Simulation summary

Task: estimate the HSE06 with spin-orbit coupling where it matters, averaged at 300 K result for monoclinic P2Se5 (P21/c, monoclinic).
Answer: direction-averaged hole mass from HSE06 2.42 m_0

Task: estimate the HSE06 with spin-orbit coupling where it matters, averaged at 300 K, over all directions result for monoclinic Ga2Ca3N4 (C2/c, monoclinic).
Answer: direction-averaged hole mass from HSE06 0.75 m_0

Task: estimate the HSE06 with spin-orbit coupling where it matters, averaged at 300 K, over all directions result for chalcopyrite MgSiP2.
Answer: direction-averaged hole mass from HSE06 0.48 m_0

Q: What does HSE06 with spin-orbit coupling where it matters, averaged at 300 K, over all directions give for trigonal Mg2CaN2 (P-3m1, trigonal)?
A: The direction-averaged hole mass from HSE06 is 1.00 m_0.

Q: What does HSE06 with spin-orbit coupling where it matters, averaged at 300 K, over all directions give for tetragonal ordered Cd0.5Zn0.5SiP2 (I-4, tetragonal)?
A: The direction-averaged hole mass from HSE06 is 0.58 m_0.

Q: What does HSE06 with spin-orbit coupling where it matters, averaged at 300 K, over all directions give for trigonal ordered CdTe0.8S0.2 (P3m1, trigonal)?
A: The direction-averaged hole mass from HSE06 is 0.35 m_0.

Task: estimate the HSE06 with spin-orbit coupling where it matters, averaged at 300 K, over all directions result for inverse spinel SnZn2O4 (Imma, orthorhombic).
Answer: direction-averaged hole mass from HSE06 2.16 m_0

Q: What does HSE06 with spin-orbit coupling where it matters, averaged at 300 K give for Cd3AsI2Cl (Pm)?
A: The direction-averaged hole mass from HSE06 is 0.47 m_0.

Task: estimate the HSE06 with spin-orbit coupling where it matters, averaged at 300 K, over all directions result for monoclinic BaTe3O7 (P21/c, monoclinic).
Answer: direction-averaged hole mass from HSE06 14.59 m_0

Q: What does HSE06 with spin-orbit coupling where it matters, averaged at 300 K give for monoclinic Sn3S4 (C2/m, monoclinic)?
A: The direction-averaged hole mass from HSE06 is 0.40 m_0.

Task: estimate the HSE06 with spin-orbit coupling where it matters, averaged at 300 K, over all directions result for orthorhombic Zn2SrO3 (Cmc21, orthorhombic).
Answer: direction-averaged hole mass from HSE06 2.03 m_0

Task: estimate the HSE06 with spin-orbit coupling where it matters, averaged at 300 K result for cubic SnPtTh (F-43m, cubic).
Answer: direction-averaged hole mass from HSE06 0.49 m_0

Task: estimate the HSE06 with spin-orbit coupling where it matters, averaged at 300 K, over all directions result for AgIn2PSe2 (I-4m2) (carriers: holes).
Answer: direction-averaged hole mass from HSE06 0.60 m_0

Task: estimate the HSE06 with spin-orbit coupling where it matters, averaged at 300 K result for monoclinic Hg3SbBr2Cl (Pm, monoclinic) (carriers: both).
Answer: direction-averaged hole mass from HSE06 0.24 m_0

Task: estimate the HSE06 with spin-orbit coupling where it matters, averaged at 300 K, over all directions result for calcite-type GaBO3.
Answer: direction-averaged hole mass from HSE06 2.33 m_0

Task: estimate the HSE06 with spin-orbit coupling where it matters, averaged at 300 K, over all directions result for trigonal Zn2CaAs2 (P-3m1, trigonal).
Answer: direction-averaged hole mass from HSE06 0.34 m_0

Task: estimate the HSE06 with spin-orbit coupling where it matters, averaged at 300 K, over all directions result for orthorhombic InZnON (Pca21, orthorhombic).
Answer: direction-averaged hole mass from HSE06 2.07 m_0

Q: What does HSE06 with spin-orbit coupling where it matters, averaged at 300 K give for monoclinic BiSe2 (C2/m, monoclinic)?
A: The direction-averaged hole mass from HSE06 is 0.29 m_0.

Task: estimate the HSE06 with spin-orbit coupling where it matters, averaged at 300 K, over all directions result for LuBi3O6 (R-3) (carriers: holes).
Answer: direction-averaged hole mass from HSE06 3.33 m_0

Task: estimate the HSE06 with spin-orbit coupling where it matters, averaged at 300 K, over all directions result for defect chalcopyrite CdIn2Te4 (I-4) (carriers: holes).
Answer: direction-averaged hole mass from HSE06 0.52 m_0

Task: estimate the HSE06 with spin-orbit coupling where it matters, averaged at 300 K, over all directions result for orthorhombic ordered Ba0.5Ca0.5TiO3 (Pmm2, orthorhombic).
Answer: direction-averaged hole mass from HSE06 1.45 m_0

Task: estimate the HSE06 with spin-orbit coupling where it matters, averaged at 300 K, over all directions result for chalcopyrite AgGaS2 (I-42d).
Answer: direction-averaged hole mass from HSE06 0.90 m_0

Q: What does HSE06 with spin-orbit coupling where it matters, averaged at 300 K give for SnS2 (Fd-3m)?
A: The direction-averaged hole mass from HSE06 is 0.82 m_0.

Q: What does HSE06 with spin-orbit coupling where it matters, averaged at 300 K, over all directions give for tetragonal Zn2OSe (I-42d, tetragonal)?
A: The direction-averaged hole mass from HSE06 is 2.15 m_0.